Computed values

ZrPdGa2 [Pnma]
functional: DFT-r2SCAN
maximum ρλ over the transport axes: 106 ×10⁻¹⁶ Ω m²

TaTiSr₂O₆ [No. 2]
functional: r2SCAN+U
electron effective mass for density of states calculations: 1.5 m₀
CB effective density of states at 300 K: 4.8e+19 per cm³
spacing of the two lowest conduction bands in the spin channel of the CBM: 0.01 eV
hole effective mass: 3.1 m₀
hole DOS effective mass: 5.3 m₀
VB effective density of states at 300 K: 3.1e+20 per cm³

PdTi₂N [No. 160]
functional: DFT-r2SCAN
plasma energy: 3.31 eV
Fermi velocity vF (rms): 2.64 ×10⁵ m/s
ρ0 × λ: 13.0 ×10⁻¹⁶ Ω m²
min. plasma freq.: 2.08 eV
maximum plasma frequency: 3.78 eV
ρλ product along the best axis: 10.2 ×10⁻¹⁶ Ω m²

ZnCu₃Sr [No. 74]
functional: DFT-r2SCAN
plasma energy: 4.41 eV
Fermi velocity vF (rms): 5.59 ×10⁵ m/s
ρ0 × λ: 15.0 ×10⁻¹⁶ Ω m²
min. plasma freq.: 3.67 eV
maximum plasma frequency: 4.89 eV
ρλ product along the best axis: 12.6 ×10⁻¹⁶ Ω m²

Ni₁₅TiSb₄ [No. 123]
functional: DFT-r2SCAN
Ti 3d orbital occupancy per atom: 2.9
barycentre of the filled part of the Ti 3d band referenced to the Fermi energy: -2.89 eV
Ni 3d orbital occupancy per atom: 8.9
barycentre of the filled part of the Ni 3d band referenced to the Fermi energy: -2.12 eV
Sb 5s orbital occupancy per atom: 1.6
barycentre of the filled part of the Sb 5s band referenced to the Fermi energy: -11.14 eV

GaPt₆Ni₂ [No. 12]
functional: DFT-r2SCAN
net magnetic moment μ: 0.30 μB per atom

NaCs₂AsCl₆ [No. 225]
functional: DFT-HSE06
theoretical min. direct gap: 4.14 eV
theoretical SOC-corrected band gap: 3.93 eV

GaPd₅As [No. 123]
functional: DFT-r2SCAN
DOS(EF): 0.12 per eV per atom

MnV₃ [No. 63]
functional: DFT-r2SCAN
average interband contribution to Im(ε) in the 800–2500 nm range: 42

LaY2Se4 [Cmcm]
functional: r2SCAN+rVV10
nearest-neighbour bond length d(Y–Se): 2.79 Å
nearest-neighbour bond length d(La–Se): 3.00 Å

RaB2C2 [I4/mcm]
functional: r2SCAN shifted to the HSE06 gap
RI at 589 nm (polarization ⊥ c): 1.80
refractive index n in the crystallographic c direction at λ = 589 nm: 2.62

PbGeP₂O₈ [No. 15]
functional: DFT-r2SCAN
Ge 4p orbital occupancy per atom: 1.0
occupied Ge 4p band centre relative to the VBM: -6.75 eV
P 3p orbital occupancy per atom: 1.1
occupied P 3p band centre relative to the VBM: -5.33 eV
O 2p orbital occupancy per atom: 5.0
occupied O 2p band centre relative to the VBM: -2.99 eV

TbTl₂KBr₆ [No. 146]
functional: r2SCAN+rVV10
Br 4p orbital occupancy per atom: 5.4
occupied Br 4p band centre relative to the VBM: -1.34 eV

CaPdPt2Si2 [P-3m1]
functional: DFT-r2SCAN
plasma energy: 6.03 eV
Fermi velocity vF (rms): 8.45 ×10⁵ m/s
ρ0 × λ: 12.9 ×10⁻¹⁶ Ω m²
min. plasma freq.: 2.69 eV
maximum plasma frequency: 7.13 eV
ρλ product along the best axis: 9.84 ×10⁻¹⁶ Ω m²

Ga₄Pd₃La [No. 123]
functional: DFT-r2SCAN
maximum ρλ over the transport axes: 21.8 ×10⁻¹⁶ Ω m²

Y3Co3Si7 [Amm2]
functional: DFT-r2SCAN
ε′(633 nm): -0.37
imaginary relative permittivity (2nk) at 633 nm: 20

Cu₂SrSiS₄ [No. 23]
functional: DFT-HSE06
theoretical band-gap energy: 1.90 eV
lab value: Cu2SrSiS4 (trigonal): band gap = 3.04 eV

Zn₃RhCa₄ [No. 25]
functional: DFT-r2SCAN
Rh 4d orbital occupancy per atom: 9.1
barycentre of the filled part of the Rh 4d band referenced to the Fermi energy: -1.82 eV
Zn 3d orbital occupancy per atom: 10
barycentre of the filled part of the Zn 3d band referenced to the Fermi energy: -7.34 eV

MgGaRhO4 [Imma]
functional: DFT-r2SCAN
band gap pressure coefficient: 13.5 meV/GPa
theoretical band-gap deformation potential dE_g/d ln V: -2.69 eV
theoretical rate of change of the minimum vertical gap with the natural logarithm of volume: -2.69 eV
bulk modulus: 200 GPa

Ba₄B₈TeO₁₉ [No. 9]
functional: DFT-r2SCAN
valence-band separation Ev1 − Ev2: 0.00 eV

Ti8FeCo2 [C2/m]
functional: DFT-r2SCAN
Fe-site Vzz: 3.69 ×10²¹ V/m²
quadrupole asymmetry parameter for iron: 0.15
Co-site Vzz: 6.07 ×10²¹ V/m²
quadrupole asymmetry parameter for cobalt: 0.28
absolute value of the nuclear quadrupole coupling constant of cobalt: 61.7 MHz
frequency of the uppermost Co NQR line: 13.1 MHz

Mg₂KCs₂F₇ [No. 139]
functional: DFT-r2SCAN
mean atoms-in-molecules (AIM) charge on Cs: 0.90 e
mean atoms-in-molecules (AIM) charge on K: 0.89 e
mean atoms-in-molecules (AIM) charge on Mg: 1.79 e
mean atoms-in-molecules (AIM) charge on F: -0.90 e

CrLi₃F₆ [No. 15]
functional: r2SCAN+U
electron effective mass for density of states calculations: 12 m₀
CB effective density of states at 300 K: 1e+21 per cm³
spacing of the two lowest conduction bands in the spin channel of the CBM: 0.00 eV
energy distance to the bottom of the conduction band of opposite spin: 0.85 eV
hole effective mass: 34 m₀
hole DOS effective mass: 12 m₀

Ti₃Ba₃O₈ [No. 2]
functional: r2SCAN+U
E_f: -3.24 eV atom⁻¹